At the RPBE//rev-vdW-DF2 level, the reaction CHC* → CH* + C* on Si/Ti-terminated C54-TiSi2(131) (axes a < b < c) (remark: not checked against measurements; the surface itself rearranges) shows a ΔE_rxn (species adsorbed separately) of 0.20 eV.
At the r2SCAN on PBEsol geometries level, randomly placed Ti atoms on Mo sites in molybdenum (space group Im-3m) (25.0 for every 100 atomic sites of the perfect crystal) shows an approx. Mo share of PDOS(EF) of 65 % and an approx. Ti share of PDOS(EF) of 35 %.
At the PBEsol on HSE06 geometries level, Nb on Zr's site next to Y on Zr's site in monoclinic ZrO2 (space group P21/c) (charge -1, spin 1/2, about C1 symmetry, nucleus: Nb with 7 O at 2.01 to 2.28 Å, part of the defect and with the most spin) (remark: not checked against measurements; the sign means little, as η is near 1) shows a ⁹³Nb NQCC of -100 MHz.
According to RPBE on r2SCAN geometries, Ag on Ru's site in amorphous Ru72B28 (mean over sites) (remark: the same calculation in r2SCAN missed its lab check; a learned potential made the glass; some hops differ from the host atom's; only 2 sites gave a value; sites were chosen for an easy hop of the host's atom) has an activation energy offset from ruthenium self-diffusion by vacancy hopping (migration energy difference minus vacancy binding energy) of -0.87 eV.
According to PBE0-D3(BJ)/SMD//B3LYP-D4, the aqueous cleavage of the Si-Si bond of SiH(OSiH3)(SiH3)-SiH3 (a cluster model of silicon's native oxide) by F⁻ with NH4⁺ (3 extra explicit H2O, preassociated etchant at 1 mol/L, alternative to the lowest path found, direct route, no adduct) (remark: this method missed its lab check) has a Gibbs free energy of activation ΔG‡ at 25 °C for the greatest climb from the reactants or any previously reached minimum of 77.8 kJ/mol.
At the r²SCAN level, a Ga atom (neighbours O at 1.91, 1.96 and 1.96 Å; H at 1.67 Å; nearest metal Ga at 2.64 Å; 1.67 Å from the defect) at an O vacancy with one H 2.2 Å away (charge 0; as H on metal; the missing O was bonded to 3 Ga; the metals nearest to the vacant site are Ga at 1.6 Å, Ga at 1.7 Å, Ga at 2.4 Å, Ga at 3.7 Å and Ga at 3.7 Å) in a-In–Ga–Zn–O with cation ratio In:Ga:Zn = 1:4:1 (remark: a learned potential made the glass; this form is never the stable one in HSE06) shows a local s spin magnetization inside the PAW sphere of -0.006 electrons, a np↑ − np↓ within the atomic PAW sphere of 0.077 electrons and a spin-up minus spin-down d occupation in the atom's PAW sphere of 0.024 electrons.
According to HSE, Ga_As near the HfO2/GaAs(110) interface (d = 5.2 Å from interface 1 on the GaAs side, upper GaAs (110) face contacting HfO2, 4×Ga coordination) (remark: one site in one model; one charge is only metastable; its depth differs with its charge; this method missed its lab check; includes rebonding) has a vertical charge transition level above the GaAs VBM (charge +2 → +1) of 0.67 eV, a Franck-Condon shift in the final state of the +2 → +1 charge transition of 0.78 eV and a mass-weighted displacement ΔQ between charge states +2 and +1 of 11.1 amu^½ Å.
According to r2SCAN on HSE06 geometries, S on C's site next to interstitial H in C (space group Fd-3m) (charge 0, spin 1/2, about Cs symmetry, nucleus: C with 3 C at 1.51 to 1.54 Å and 1 S at 1.78 Å, 1.78 Å from the atom with the most spin) has an atomic spin population (Voronoi partitioning) of 0.085 electrons.
According to r²SCAN, the O-P pair (O_i–P_Ge) in zinc-blende Si0.5Ge0.5 (an ordered alloy, charge +1, Cs symmetry, atom: the defect's P, with 4 Si and 1 O as neighbours) has a largest eigenvalue of the on-site force-constant matrix (all other atoms held fixed) of 15.7 eV/Å², an on-site force constant along the intermediate principal axis (all other atoms fixed) of 12.2 eV/Å² and a minimum principal value of the onsite force-constant tensor Φii (all other atoms clamped) of 11.1 eV/Å².
According to RPBE, Pb diffusion along the coincidence interface between Rh (111) and the Al-terminated (0001) face of α-Al2O3 (3:1 lattice match, 30° rotation, strains of -2.2% and -2.2% in Al2O3) (remark: the same calculation in r2SCAN missed its lab check; an idealized interface; the cell's two interfaces act on each other across the thin layer) has an energy penalty for substitutional occupancy by Pb relative to its most stable state there of 0.00 eV and a ΔE(Pb_Rh–V_Rh) vs. the lowest-energy Pb configuration there of 0.32 eV.
According to ωB97M-V/SMD//B3LYP-D4, aqueous-phase scission of the aluminum–nitrogen bond in AlCl2(H2O)-NHAl(OH)2(H2O) (a molecular model for AlN) by the HF2⁻ ion (3 additional explicit waters, etchant concentration 1 mol/L, via initial coordination of the entering group to the metal) (remark: this method missed its lab check; the metal has fewer neighbors than in many solids, so may react far more easily than its film; the metal may hold too few waters; ωB97M-V's barriers on metals are below measured ones; forms with a further bridge, which can be much lower, were left out) has a Gibbs free energy of activation ΔG‡ at 25 °C for the greatest climb from the reactants or any previously reached minimum of 43.7 kJ/mol and a lg(k/s⁻¹) per bond from Eyring theory at 25 °C and c(etchant) = 1 mol/L of 5.1.
At the r2SCAN+rVV10 level, SiMe2Cl2 adsorbed on Si(111), with one H on each top Si atom (coverage 0.87 × 10¹⁴ cm⁻², molecular state) shows a minimum nonbonded Cl(ads)···H(surf) distance of 3.11 Å.
At the ωB97X-D3(BJ) level, the reactant complex of the gas-phase oxidative addition Rh(Me-amd)(CO) + CH3CH2I → Rh(Me-amd)(C2H5)I(CO) (singlet; Me-amd: N,N'-dimethylacetamidinate) shows a S − S(separated reactants) at 298 K and 1 bar of -177.5 J/(mol K) and a sum of Hirshfeld charges on the atoms of the first reactant of -0.20 e.
According to HSE06 on r2SCAN+rVV10 geometries, the P21/c monoclinic phase of HfO2 with Y dopants on 6.25% of cation sites and Nb co-dopants on 6.25% (lattice-matched to the polar phase's (001) plane under 0% biaxial strain, own minimum-energy orientation, cation disorder from a single Hf28Y2Nb2O64 SQS) (remark: not checked against measurements) has an energy of the highest filled state with respect to the polar Pca2_1 film's, with the anions as the alignment reference of -0.05 eV and a CBM relative to the polar Pca21 film's CBM, anion-aligned of -0.06 eV.
According to LDA, polar orthorhombic (Pca21) ZrO2 with Y on 12.5% of the cation sites and compensating vacancies on 3.12% of the O sites (lattice-matched to the polar phase's (111) plane under 0% biaxial strain, own minimum-energy orientation, cation disorder from a single Zr28Y4O62 SQS) (remark: not checked against measurements) has a short lattice constant of the pseudocubic cell of 5.061 Å, an intermediate edge length of the pseudocubic cell of 5.108 Å and a long-axis lattice parameter of the pseudocubic cell of 5.217 Å.
According to r2SCAN+rVV10, polar orthorhombic (Pca21) HfO2 with La on 6.25% of the cation sites and compensating vacancies on 1.56% of the O sites (Hf30La2O63 SQS (one configuration), (111) film strained biaxially by -3%, collective polarization reversal with role reversal of polar and spacer layers) has a V/N_cation at the transition state of 33.19 Å3 and a theoretical E_gap (at the transition state) of 4.0 eV.